Calculated properties

dissociation step *CH$_{3}$OH → *CH$_{3}$ + *OH on Br/Mo(321) with 6.3 Br atoms per nm² already on the surface, periodic surface cell of 1.11 square nanometres by harmonic transition-state theory on rev-vdW-DF2 (remark: this method missed its lab check on clean surfaces' barriers; a structure isn't fully relaxed; the layer rearranges into a higher form than its reference, and a lower one may exist; a lower path, on which other bonds change too, may exist; any barrier to entering the layer is left out) -> log10 of the reactive sticking coefficient at 300 °C, neglecting site blocking by the layer -3.8
Sn substituting for Ru at the Σ3 (111)[1-10] symmetric tilt grain boundary in CsCl-type RuAl, substituting for Ru 1.2 Å from the boundary plane, one solute atom per 0.62 nm² by DFT (r2SCAN) (remark: not checked against measurements) -> E$_{seg}$ relative to a substitutional site in bulk RuAl (negative if bound) -0.03 eV
SrF$_{2}$(111) surface, reaction Sr* + 2 F* + 2 HCOOH(g) → Sr vacancy + Sr(HCOO)2(g) + 2 HF(g) at a top Sr atom (originally bonded to 7 F), in-plane supercell area: 1.29 nm2 by r²SCAN+rVV10 (remark: this method missed its lab check on which materials etch) -> energy of the overall reaction per atom removed 5.98 eV
reaction Mo(N(CH3)2)3(NH3)* → Mo(HN(CH3)2)(N(CH3)2)2(NH2)* on Mo/N-terminated β-Mo2N(001) by r²SCAN+rVV10//rev-vdW-DF2 (remark: this method puts whole depositions too far uphill) -> ΔE of reaction with adsorbates at infinite separation -0.62 eV
OH-terminated a-HfO$_{2}$, 6.7 OH/nm², etch step *Hf + *OH + HF(g) + NH3(g) → *Hf-F + H2O(g) + NH3(g) (HF turning OH into H2O, with NH3 as the proton's relay), in-plane supercell area: 1.19 nm2 by r²SCAN+rVV10 (remark: one patch of a glass that a learned potential made; the saddle covers only a later part of the step) -> O–Hf distance at the saddle point, longer of two bonds broken by the reaction 3.91 angstrom, lower bound on the magnitude of the transition-state imaginary frequency 136 cm^-1
AlCu in C2/m, #12, vacancy on the Al sublattice complexed with an interstitial N atom, V_Al on Wyckoff 4i with nearest neighbor Cu at 2.50 Å, β = 125° by DFT (r2SCAN) (remark: not checked against measurements; a lower pair with a displaced host atom isn't counted; only metastable, as the same atoms are lower as a pair) -> defect formation energy relative to the lowest-energy N site at the Cu-rich limit where a native defect becomes spontaneous 1.69 eV, defect formation energy relative to the lowest-energy N site at the Al-rich limit where a native defect becomes spontaneous 2.60 eV, formation energy above that of the most favorable N site, for chemical potentials at the middle of their allowed range 2.15 eV
single Bi adatom at a densely packed step edge of Rh(100) by RPBE -> total-energy difference, adatom at the base of the step minus adatom on the terrace -0.124 eV
neutral aqueous hydrolysis of GaCl$_{2}$(H$_{2}$O)–AsH$_{2}$ (a cluster mimicking GaAs) at the Ga–As bond, pure-water hydrolysis, 3 explicit water molecules added by PBE0-D3(BJ)/SMD//B3LYP-D4 (remark: this method missed its lab check; the metal has fewer neighbors than in many solids, so may react far more easily than its film; the metal may hold too few waters; ωB97M-V's barriers on metals are below measured ones) -> log10 of the reaction rate per bond in 1/s from the Eyring equation for pure water at 25 °C 2.6
amorphous In-Ga oxide (In:Ga = 1:2), O atom (bonded to 3 Ga; to 1 In and 2 Ga without the defect; 3.91 Å from the defect) at an O vacancy holding one H (charge -1; as H on metal; the missing O was bonded to 3 In and 1 Ga; nearest metals Ga at 1.8 Å, In at 2.2 Å, In at 2.4 Å, In at 2.7 Å and Ga at 2.8 Å) by DFT (r2SCAN) (remark: not checked against measurements; a learned potential made the glass; metals trap two of the electrons, and in HSE06 such forms are almost never as stable as charge +1; includes a lasting rearrangement of the glass; without the cell's charged background, about 0.2 eV higher per unit of positive charge; with the core hole its sign may differ) -> O 1s binding energy shift without final-state effects, relative to the O average in the defect-free film -0.11 eV, initial-state O 1s core-level binding energy shift relative to the same atom in the defect-free structure -0.09 eV
clean wurtzite ZnO(10-10), surface O atom (bonded to 3 Zn, and to C of the adsorbate; 0.3 Å below the adsorbate-free surface's top heavy atom) beside intact adsorbed HCOOH, at a coverage of 0.75/nm² by r²SCAN on r²SCAN+rVV10 geometries (remark: at best metastable, as a reacted form is lower) -> atoms-in-molecules (AIM) charge on O in the ground state -1.19 e, q$_{Bader}$(O) with the core hole (hole charge included) -0.75 e
ordered ZnSe$_{0.25}$S$_{0.75}$ in P-43m, #215, Ni on the Zn site, chemically ordered alloy by DD-RSH-CAM -> nearest-neighbour Ni–S distance, charge state 0 2.34 angstrom, magnitude of the Ni displacement from its lattice site for defect charge 0 0.10 angstrom, nearest-neighbour Ni–S distance, charge state -1 2.32 angstrom, magnitude of the Ni displacement from its lattice site for defect charge -1 0.12 angstrom
an adlayer of CH3CH(CH2)CH3 on Al/Cu-terminated θ-CuAl2(101), 1.41 nm² cell by r²SCAN+rVV10//rev-vdW-DF2 (remark: not checked against measurements; the surface itself rearranges) -> adlayer formation energy per adsorbate at 5.0/nm², with gaseous CH$_{4}$ and H$_{2}$ as reference states 2.46 eV, adlayer formation energy per adsorbate at 5.7/nm², with gaseous CH$_{4}$ and H$_{2}$ as reference states 2.83 eV